| Formula | Symmetry | Case | Method | Remark | Result |
|---|---|---|---|---|---|
| BCl3 adsorbed on the clean NiAl(110) surface | - | intact molecule, surface coverage 1.08 nm^-2 | rev-vdW-DF2 | - | shortest bond from adsorbate B to surface Ni 2.04 Å |
| InGaZnO4 | P2/m | Zn on Ga's site, with its cations ordered, net spin 2 μB at charge +1 and 1 μB at charge 0, in a metastable form at charge +1 | DD-r²SCAN | - | mass-weighted displacement ΔQ between the charge states (+1/0) 3.31 amu^½ Å; largest displacement of an atom between the charge states (+1/0) 0.20 Å |
| bare RuAl(110) | - | S atom (in CH3S; bonded to C, and to 2 Ru of the surface) of reacted MeSH (split into CH3S (on Ru) and H (on Ru)), coverage 1.00 per nm² | r²SCAN+rVV10 | other products may be lower | bond length S-C 1.83 Å; shortest bond length S-Ru (to the surface) 2.29 Å; longest bond length S-Ru (to the surface) 2.31 Å; height above the adsorbate-free surface's top heavy atom 1.9 Å |
| gaseous Zr(OMe)4(OMe2) | - | - | PBE0-D3(BJ) | - | shortest Zr-O distance (centre to ligand) 1.924 Å; longest Zr-O distance (centre to ligand) 2.450 Å; intrinsic atomic orbital charge on the central Zr 1.61 e; Bader charge on the central Zr 2.66 e |
| tetragonal (P42/nmc) ZrO2 with N on 1.56% of the anion sites and F on 1.56% of the anion sites | - | stress-free, Zr32O62NF cell | LDA | not checked against measurements | theoretical band gap (counting any defect levels) 3.57 eV |
| polar orthorhombic (Pca21) Hf0.5Zr0.5O2 with Dy on 12.5% of the cation sites and compensating vacancies on 3.12% of the O sites | - | stress-free, one quasi-random Hf14Zr14Dy4O62 cell, uniform polarization reversal with oxygen crossing the cation planes, through Pbcm | r²SCAN+rVV10 | not checked against measurements | switching barrier 166.2 meV per formula unit; energy of the reversed state relative to the start, with the dopants left in place 24.0 meV per formula unit; spontaneous polarization (half the charge switched along c) 70.1 μC/cm² |
| single N-for-O substitution in an amorphous oxide with cation composition In:Ga:Zn = 5:1:3 | - | O site originally coordinated by two Zn at 1.91 and 1.98 Å and two In at 2.16 and 2.23 Å | HSE06 | a learned potential made the glass; not checked against measurements, and a related check on crystals missed; a single hole may be bound too weakly; one site in one model | transition level below conduction band (+1/0) 0.51 eV; transition level below conduction band (0/-1) 1.16 eV; transition level above valence band (+1/0) 1.55 eV; transition level above valence band (0/-1) 0.90 eV |
| gas-phase reaction AuMe3(py) → AuMe3 + pyridine | - | py: pyridine | a collision-limit estimate on CCSD(T)//PBE0-D3(BJ) | not checked against measurements | log10 of an upper bound on the high-pressure rate constant in s⁻¹ (200 °C) 5.4; log10 of an upper bound on the high-pressure rate constant in s⁻¹ (300 °C) 7.8; log10 of an upper bound on the high-pressure rate constant in s⁻¹ (400 °C) 9.5 |